Simulation summary

PBEsol on HSE06 geometries gives Co substituting for La in hexagonal lanthanum oxide (charge +1, spin 5/2, about C3v symmetry, nucleus: La with 7 O at 2.36 to 2.67 Å, 3.99 Å from the atom with the most spin, mean of 6 alike) (remark: hardly checked against measurements for such a metal; the isotropic part lacks core polarization) an A$_{iso}$(¹³⁹La) of 4.34 MHz and an anisotropic HF constant b of ¹³⁹La (defined by A∥ = a + 2b) of 1.07 MHz.